Calculated properties

formula  space group  system  method  remark  result
(2×2) phase of fcc-site O on Ir(111) at 1/4 ML coverage  -  C atom (bonded to 3 H and C; one of 2 alike) of intact adsorbed acetylacetone (enol), areal coverage of 0.98 per square nanometer  r2SCAN ΔSCF on r2SCAN+rVV10 geometries  not checked against measurements; a bond of the surface opens  core-level C 1s binding-energy shift (relative to C bonded to 3 H and C in gaseous Hacac, a mean over 2 such atoms, after adding the adsorbate-free surface's work function) -1.22 eV; initial-state part of the C 1s shift (relative to C bonded to 3 H and C in gaseous Hacac, a mean over 2 such atoms, after adding the adsorbate-free surface's work function) 0.58 eV; final-state (screening) part of the C 1s shift (relative to C bonded to 3 H and C in gaseous Hacac, a mean over 2 such atoms, after adding the adsorbate-free surface's work function) -1.80 eV
3C-SiC  F-43m  Cr_Si defect, 3C polytype, charge +1, spin 1/2, about D2d symmetry, nucleus: Si with 4 C at 1.88 to 1.92 Å, 3.09 Å from the atom with the most spin, mean of 4 alike  HSE06  the isotropic part lacks core polarization  principal ²⁹Si hyperfine value (smallest in size) -2.58 MHz; principal ²⁹Si hyperfine value (middle in size) -4.63 MHz; principal ²⁹Si hyperfine value (largest in size) -5.50 MHz
bare monoclinic-phase HfO2 (-111) substrate  -  O atom (in C9H21O3Ti; bonded to C and Ti) of the adsorbed product of the step Ti(OiPr)4 → Ti(OiPr)3* + OiPr*, areal coverage of 0.76 per square nanometer  r2SCAN ΔSCF on r2SCAN+rVV10 geometries  not checked against measurements; the product may have lower forms  core-level O 1s binding-energy shift (relative to O bonded to C and Ti in gaseous Ti(OiPr)4) 0.37 eV; initial-state part of the O 1s shift (relative to O bonded to C and Ti in gaseous Ti(OiPr)4) 1.51 eV; final-state (screening) part of the O 1s shift (relative to O bonded to C and Ti in gaseous Ti(OiPr)4) -1.14 eV
GaAlAs2:S (P-4m2, [S] = 6.8×10²⁰ cm⁻³, 3.12% of As sites)  -  ordered alloy host at its undoped r2SCAN lattice constants, with a periodic neutral impurity array  r²SCAN  not checked against measurements  change from spin-orbit coupling in the Fermi level's depth in the band (undoped host with as many electrons in rigid bands) -0.001 eV
Ta2C  P-3m1  vacancy-assisted Zr migration, substitutional on the Ta site, paired with V_Ta  r²SCAN  -  magnetic moment of Zr (in the lowest state) 0.2 μB; relaxation volume (in the lowest state) 1.0 Å³; shortest Zr-C distance (in the lowest state) 2.28 Å
α-cristobalite SiO2(101) with 4.9 single silanols per nm²  -  surface O atom (bonded to Si, and to Co of the adsorbate; 0.3 Å below the adsorbate-free surface's top heavy atom) beside the adsorbed product of the step O-Co(C5H5)* + H2O2 → O-Co(OOH)* + CpH (earlier: CoCp2 binds at O-H and loses Cp as CpH), coverage 0.61 per nm²  r2SCAN on r2SCAN+rVV10 geometries  the product may have lower forms  Bader charge of O (ground state) -1.44 e; Bader charge of O (with the core hole, counting its charge) -0.83 e
rutile SnO2  P42/mnm  C_O defect, net magnetization 0 μB (q = +6), 1 μB (q = +5)  r²SCAN  it has rearranged away from the named sites; the same atoms are lower as another defect; one charge is never the lowest (negative U); an unsure charge correction; from an extrapolated curve; such barriers missed their lab check, and real ones can be far lower  Marcus capture barrier (electron capture at charge +6) 0.20 eV; Marcus capture barrier (hole capture at charge +5) 0.04 eV
amorphous In-Ga-Zn-O (In:Ga:Zn = 3:2:1)  -  O atom (bonded to 3 In at 2.06 to 2.13 Å), quenched, defect-free, sample ID 8  r²SCAN  such values missed their lab check; a learned potential made the glass  quadrupole coupling C_Q of ¹⁷O 4.53 MHz; field-gradient asymmetry η 0.70
interstitial H near the HfO2/Ge(001) interface  -  5.3 Å into the Ge from interface 2, lower (001) face of Ge against HfO2, bonded to 2 Ge at charge +1 and to 1 Ge at charge -1  HISS  one site in one model; a metastable level in HSE06; the same calculation in HSE06 missed its lab check  transition level above valence band of Ge (0/-1) 0.51 eV
bare MgO(100)  -  F atom (in F5W; bonded to W, and to Mg of the surface; one of 3 alike) of the adsorbed product of the step WF6 → WF5* + F*, coverage 0.71 per nm²  r2SCAN on r2SCAN+rVV10 geometries  the product may have lower forms  Bader charge of F (ground state) -0.74 e; Bader charge of F (with the core hole, counting its charge) -0.01 e; adsorbate's gain of Bader electrons with the core hole (which overstates the charge transfer) 0.26; range of the initial-state F 1s shifts over the like atoms (highest less lowest) 0.33 eV
clean GaN(10-10), with one Sc atom in the nearest like top site that isn't bonded to the site  -  reaction Ga(CH3)3(g) → Ga(CH3)2* + CH3* (dissociative adsorption; Ga(CH3)2 goes to the N atom and CH3 to the Ga atom) at two bonded surface atoms (bare Ga and bare N), 1.32 nm² cell  RPBE//r2SCAN+rVV10  not checked against measurements  adsorption energy before reaction (negative if bound) -0.57 eV; reaction energy (from the separated reactants to the product) -1.15 eV
amorphous In-Ga-Zn-O (In:Ga:Zn = 1:4:1)  -  O atom (bonded to 3 Ga; to 4 Ga without the defect; 3.37 Å from the defect) at an O vacancy holding one H (charge -1; as H on metal; the missing O was bonded to 2 Ga and 1 Zn; nearest metals Ga at 1.3 Å, Ga at 1.7 Å, Zn at 2.1 Å, Ga at 3.0 Å and Ga at 3.5 Å)  r²SCAN  not checked against measurements; a learned potential made the glass; metals trap two of the electrons, and in HSE06 such forms are almost never as stable as charge +1; without the cell's charged background, about 0.2 eV higher per unit of positive charge; with the core hole its sign may differ  initial-state O 1s binding-energy shift (relative to its element's mean in the defect-free film) 0.43 eV; initial-state O 1s binding-energy shift (relative to the same atom without the defect) -0.33 eV
Ge(111):H (1 H per top Ge)  -  etch step (*Ge)SiH3 + HCl(g) → *GeH + SiH3Cl(g) (HCl breaking the last Si-Ge back bond), simulation box with 1.25 nm² in-plane area  transition-state theory on HSE06-D3(BJ)//r2SCAN+rVV10  r2SCAN+rVV10 missed its lab check on barriers  log10 of the rate of crossing the barrier in s⁻¹ (from the gas at 1 Torr, per free site, 25 °C) -18.6; log10 of the rate of crossing the barrier in s⁻¹ (from the gas at 1 Torr, per free site, 250 °C) -9.7; log10 of the rate of crossing the barrier in s⁻¹ (from the gas at 1 Torr, per free site, 600 °C) -4.9; log10 of the rate constant of crossing the barrier in s⁻¹ (from the adsorbed state, 25 °C) -12.5; log10 of the rate constant of crossing the barrier in s⁻¹ (from the adsorbed state, 250 °C) -2.5
initially bare hexagonal La2O3(0001), after adsorbing 3.3 HCl per nm²  -  1.20 nm² cell  r2SCAN+rVV10  a rebuilt layer, which a real surface needn't reach  number of broken back bonds in the cell 10
fourth transition state in the aqueous cleavage of the Si-N bond of Si(OH)3-NHSiH3 (a cluster model of silicon nitride) by F⁻  -  6 further explicit waters, etchant at 1 mol/L, associative path; at this point: Si-N breaks  ωB97M-V/SMD//B3LYP-D4  -  Si-N Wiberg bond order (bond to the leaving group) 0.22; intrinsic atomic orbital charge on the central Si 1.87 e; intrinsic atomic orbital charge on the leaving N -0.96 e
AlBrI3* → AlI3* + Br* on the Al-terminated D0₂₃ ZrAl3(110) surface  -  -  optB88-vdW//rev-vdW-DF2  this method puts whole depositions too far uphill  reaction energy (each species adsorbed separately) -1.07 eV
WN  Pm-3m  Bi on W's site  optB86b-vdW on r2SCAN geometries  not checked against measurements  solution energy (against bulk Bi and bulk W) 6.28 eV
monoclinic ZrO2  -  Ta_Zr–C_O pair, charge 0, spin 1/2, on the O site with 4 Zr at a mean 2.21 Å, about C1 symmetry, nucleus: Zr with 6 O at 2.04 to 2.31 Å and 1 C at 2.25 Å, 2.25 Å from the atom with the most spin  DD-PBE0 on HSE06 geometries  hardly checked against measurements for such a metal; this charge is never the stable one; the isotropic part is numerically unsure by about 3 MHz; the isotropic part lacks core polarization  isotropic ⁹¹Zr hyperfine coupling a -27.3 MHz
pristine (0001) facet of β-phase Si3N4  -  N atom (bonded to 2 C and Si) of intact adsorbed SiH3(NiPr2), areal coverage of 0.67 per square nanometer  PBEsol ΔSCF on r2SCAN+rVV10 geometries  not checked against measurements; the surface is metastable, as it has a lower form; at best metastable, as a reacted form is lower  core-level N 1s binding-energy shift (relative to N bonded to 2 C and Si in gaseous SiH3(NiPr2)) 1.14 eV
diamond cubic Si  -  Ba_Si defect, +1 charge state, spin 1/2, Ba relaxed off-center  HSE06  from a small supercell, whose images affect the defect strongly; rough, as an atom is too loosely held to be harmonic  on-site force constant of Ba (softest direction) 2.6 eV/Å²; on-site force constant of Ba (intermediate direction) 6.0 eV/Å²; on-site force constant of Ba (stiffest direction) 8.5 eV/Å²
wurtzite AlN  -  V_Al–C_N pair, spin magnetic moments of 0 and 1 μB in charge states 0 and -1, respectively, metastable in charge state -1  DD-r2SCAN + one-dimensional multiphonon theory with HSE06 coupling  it has rearranged away from the named sites; one charge is never the lowest (negative U); the same atoms are lower as another defect; from an extrapolated curve; depends on where the coupling is taken; such values missed their lab check badly, and real capture can be far faster  direct multiphonon capture cross-section at 300 K (electron capture at charge 0) 6e-18 cm²
one H₂O impurity, intact or dissociated to a hydroxyl pair, in a-In-Ga-O (In:Ga = 2:1)  -  -  r²SCAN  a learned potential made the glass; not checked against measurements, and a related check on crystals missed  standard deviation over sites beside voids of the energy as two hydroxyls less that as the whole molecule 0.37 eV
amorphous ternary oxide containing gallium and zinc in a mole ratio of 1 to 5  -  Zn atom (bonded to 4 O; 3.24 Å from the defect) at interstitial H (charge +1; as a hydroxyl; nearest metals Zn at 2.4 Å, Zn at 2.6 Å, Zn at 3.1 Å, Ga at 3.1 Å and Zn at 3.1 Å)  r²SCAN  not checked against measurements; a learned potential made the glass; without the cell's charged background, about 0.2 eV higher per unit of positive charge; with the core hole its sign may differ  initial-state Zn 1s binding-energy shift (relative to its element's mean in the defect-free film) -0.28 eV; initial-state Zn 1s binding-energy shift (relative to the same atom without the defect) 0.12 eV
reaction NiCp(NO)* → Ni(NO)* + (Cp)* on Al-terminated Ni2Al3(10-11)  -  -  harmonic transition-state theory on optB88-vdW//rev-vdW-DF2  the same calculation in rev-vdW-DF2 missed its lab check on barriers; a ligand is bound by another atom than usual; it probably has a faster way to split; no saddle, and the path may rise further  log10 of the backward rate constant in s⁻¹ (300 °C, per site at unit coverages) 5.2